{"formula": "Si(110)–SiO2 interface", "case": "O vacancy (charge 0; 0.9 Å into the amorphous SiO2 from the interface; nearest its centre are Si at 1.4 Å, Si at 1.4 Å and O at 2.4 Å) in a stack", "xc": "PBEsol on HSE06 geometries", "remark": "atoms' shifts narrowly missed their lab check; one small model of the interface", "defect-induced initial-state Si 2p core-level shift for one atom 4.0 Å from the defect center [eV]": 0.05, "defect-induced ΔEB(Si 2p) (initial state, averaged over 2 atoms 4.1 Å from the defect center) [eV]": 0.07}
{"formula": "SiO2 on a 4H-SiC(11-20) substrate", "case": "Si vacancy (charge -2; 0.7 Å into the 4H-SiC from the interface; nearest its centre are C at 0.7 Å, Si at 1.3 Å and C at 1.7 Å) in a stack", "xc": "PBEsol on HSE06 geometries", "remark": "atoms' shifts narrowly missed their lab check; one small model of the interface; atoms move off their sites; not converged with the cell's size", "defect-induced Si 2p core-level binding energy shift (initial-state approximation, single atom at 3.1 Å from the defect centre, 3rd highest in value of 3 groups there) [eV]": -1.21, "initial-state Si 2p core-level shift (CLS) in binding energy due to the defect for a single atom at 3.1 Å from its centre (2nd highest in value of 3 inequivalent sites there) [eV]": -0.88, "defect-induced initial-state Si 2p binding-energy shift for one atom 3.1 Å from the defect center (highest value among 3 site types at that distance) [eV]": -0.54, "defect-induced initial-state Si 2p core-level shift for one atom 3.2 Å from the defect center [eV]": -0.94, "defect-induced initial-state C 1s core-level shift for one atom 3.7 Å from the defect center [eV]": -0.74}